PBEsol on HSE06 geometries run on 4H-silicon carbide, Mg-for-Si substitution complexed with a N-for-C substitution, 4H polytype, charge +1, spin 1, on the hexagonal site of C and the quasi-cubic site of Si, about Cs symmetry, nucleus: Si with 4 C at 1.85 to 1.88 Å, 1.85 Å from the atom with the most spin, mean of 2 alike, the lower in isotropic coupling's size of 2 such (remark: the isotropic part lacks core polarization) finished: ²⁹Si isotropic hyperfine coupling constant = 6.96 MHz, axial component b of the ²⁹Si hyperfine tensor (A∥ = a + 2b) = -0.46 MHz
DD-PBE0 on HSE06 geometries run on diamond cubic silicon, Au on a lattice site complexed with Se on a lattice site, charge +1, spin 1, about C3v symmetry, nucleus: Si with 4 Si at 2.34 to 2.36 Å, 3.86 Å from the atom with the most spin, mean of 6 alike (remark: the ground state is unsure; the isotropic part lacks core polarization) finished: ²⁹Si isotropic hyperfine coupling constant = -7.11 MHz, axial component b of the ²⁹Si hyperfine tensor (A∥ = a + 2b) = -2.12 MHz